Simulation summary

When Ta5Mn4Ni (space group P4/mmm) (+3% biaxial strain in the (001) plane) is calculated with PBEsol+DMFT, the largest lasting moment of a d shell in the paramagnet is 0.198 μB, the largest instantaneous moment of a d shell is 1.784 μB and the mass enhancement of the quasiparticles is 1.248.
We ran PBEsol+DMFT on PtCoNi (space group P3m1) and found that its largest lasting moment of a d shell in the paramagnet is 1.412 μB, its largest instantaneous moment of a d shell is 1.828 μB and its mass enhancement of the quasiparticles is 2.889.
When Cs2ScRuO6 (space group Fm-3m, No. 225) is calculated with PBEsol+DMFT, the largest lasting moment of a d shell in the paramagnet is 0.379 μB, the largest instantaneous moment of a d shell is 1.734 μB and the mass enhancement of the quasiparticles is 1.203.
When Mn3Al3SiGe2 (space group Amm2, No. 38) is calculated with PBEsol+DMFT, the largest lasting moment of a d shell in the paramagnet is 0.113 μB and the largest instantaneous moment of a d shell is 1.810 μB.
We ran PBEsol+DMFT on CoV3Ge2 (space group P3m1, No. 156) and found that its largest lasting moment of a d shell in the paramagnet is 0.418 μB, its largest instantaneous moment of a d shell is 1.932 μB and its mass enhancement of the quasiparticles is 1.430.
When TaMnCu6 (space group P4/mmm, No. 123) (lattice parameters set to TaMnNi6 values) is calculated with PBEsol+DMFT, the largest lasting moment of a d shell in the paramagnet is 3.338 μB and the largest instantaneous moment of a d shell is 3.494 μB.
When NiPt5Cu4 (space group P4/mmm, No. 123) is calculated with PBEsol+DMFT, the largest lasting moment of a d shell in the paramagnet is 0.455 μB, the largest instantaneous moment of a d shell is 1.075 μB and the mass enhancement of the quasiparticles is 1.257.
When CrAu3 (space group Pm-3m) (-1% biaxial strain in the (001) plane) is calculated with PBEsol+DMFT, the largest lasting moment of a d shell in the paramagnet is 4.479 μB and the largest instantaneous moment of a d shell is 4.540 μB.
We ran PBEsol+DMFT on Mg4ZrTiFe2Rh8 (space group I4/mmm, No. 139) and found that its largest lasting moment of a d shell in the paramagnet is 2.980 μB and its largest instantaneous moment of a d shell is 3.106 μB.
When MnPdO4 (space group C2/m, No. 12) is calculated with PBEsol+DMFT, the largest lasting moment of a d shell in the paramagnet is 2.949 μB and the largest instantaneous moment of a d shell is 3.149 μB.
We ran PBEsol+DMFT on Rh4Au2Ni5 (space group P-1) and found that its largest lasting moment of a d shell in the paramagnet is 0.323 μB, its largest instantaneous moment of a d shell is 1.275 μB and its mass enhancement of the quasiparticles is 1.765.
We ran PBEsol+DMFT on Ir4CoAl5 (space group P4/mmm) and found that its largest lasting moment of a d shell in the paramagnet is 0.280 μB, its largest instantaneous moment of a d shell is 1.349 μB and its mass enhancement of the quasiparticles is 1.341.
We ran PBEsol+DMFT on NaNiO2 (space group P2/c) (on the lattice of NaMnO2) and found that its largest lasting moment of a d shell in the paramagnet is 1.019 μB and its largest instantaneous moment of a d shell is 1.338 μB.
We ran PBEsol+DMFT on V3GaN (space group Cmcm) and found that its largest lasting moment of a d shell in the paramagnet is 0.248 μB, its largest instantaneous moment of a d shell is 1.867 μB and its mass enhancement of the quasiparticles is 1.367.
When Fe3CuPtNi7 (space group Pmmm, No. 47) is calculated with PBEsol+DMFT, the largest lasting moment of a d shell in the paramagnet is 2.642 μB and the largest instantaneous moment of a d shell is 2.828 μB.
When Ru2CoNiAl4 (space group P4mm) is calculated with PBEsol+DMFT, the largest lasting moment of a d shell in the paramagnet is 0.175 μB, the largest instantaneous moment of a d shell is 1.369 μB and the mass enhancement of the quasiparticles is 1.222.